First-principles data

tungsten(IV) telluride, two-dimensional crystal, ε = +3% along the shortest lattice translation, zero transverse strain; HSE06@PBE; theoretical band gap: 1.4 eV
Hf2ZrTiS8 (P2/m), -2% biaxial strain in the (001) plane; PBE+D3(BJ); theoretical band gap: 0.2 eV
SnGeSb4Te8 (C2/m), biaxial ε∥ = -2.4%, (100) plane; GGA-PBE; theoretical band gap: 0.0 eV
CuGaS2 (R3m); GGA-PBE; theoretical band gap: 0.2 eV [experiment: CuGaS2 (I-42d): band gap = 2.46 eV (single crystal, 110 K, direct, A transition, E parallel c, stoichiometric yellow crystal, reflection)]
Au2BiAsO8 (C2), on the lattice of Au2SbAsO8; HSEsol; theoretical band gap: 2.4 eV
SnCdBr4 (C2/m); DFT-LDA; theoretical band gap: 2.1 eV
MgSnS2 (P4mm), at 1 GPa; HSE; theoretical band gap: 0.9 eV
SnGeSeTe (Pm), under an applied pressure of 1.5 GPa; PBE+D2 (remark: doubtful: the gap is so narrow that the bands may be crossed or inverted); theoretical band gap: 0.0 eV
ZnTe (F-43m), -1.5% biaxial strain in the (001) plane; GW (G0W0@PBE); theoretical band gap: 2.0 eV [experiment: unstrained ZnTe (sphalerite, F-43m): band gap = 2.2 eV]
SnTi3O4 (Imm2); r²SCAN; theoretical band gap: 0.0 eV
Mg6S5Se (P3m1); GGA-PBEsol; theoretical band gap: 2.8 eV
Sc2LaS4I (P4/mmm), uniaxial [100] strain of -2%; GGA-PBEsol; theoretical band gap: 0.7 eV